First-principles data

Formula & Space group & Functional & Remark & Formation energy [eV per atom] & experimental value \\
\hline
TaRuCN & P4/mmm & PET-MAD-S 1.6 (machine-learned potential) & - & -0.2 & - \\
Pt5InAl & P4/mmm & PET-OMat-S (machine-learned potential) & - & -0.5 & - \\
BaPO2I & Cmcm, No. 63 & SevenNet-0 (machine-learned potential) & - & -1.9 & - \\
PdMoS4 & Imma, No. 74 & PBE & doubtful: it includes the strain energy of another functional's geometry & -0.3 & - \\
CdHgZn2Se4 & P3m1, No. 156 & r2SCAN & doubtful: it includes the strain energy of another functional's geometry & -0.6 & - \\
Ba3TiV2O9 & P-3m1, No. 164 & PBE+U & - & -3.1 & - \\
In4P2AsSb & Cm, No. 8 & LDA & - & -0.2 & - \\
SnGeC6 & P-42m, No. 111 & PBEsol & - & 1.3 & - \\
CdZnS2 & P-6m2, No. 187 & SevenNet-l3i5 (machine-learned potential) & doubtful: it includes the strain energy of another functional's geometry & -0.4 & - \\
CuGe3Se3Te & P4/mmm & PBE & doubtful: it includes the strain energy of another functional's geometry & -0.1 & - \\
Ni3Zn3GaSb & Amm2, No. 38 & PBEsol & - & -0.1 & - \\
In5Ga2N7 & R3m & PET-OMat-S (machine-learned potential) & - & -0.1 & - \\
Ca2HfSnO6 & Amm2 & PBE & - & -2.7 & - \\
RuPd2Ir3Si3 & Amm2 & PET-OMat-S (machine-learned potential) & - & -0.5 & - \\
Mn3ZnN & Pm-3m, No. 221 & SCAN & not the ground state; doubtful & -0.3 & - \\
ZrSiO4 & Fmmm & SevenNet-0 (machine-learned potential) & - & -2.9 & ZrSiO4 (phase not stated): formation enthalpy = -2036 kJ/mol (298 K) \\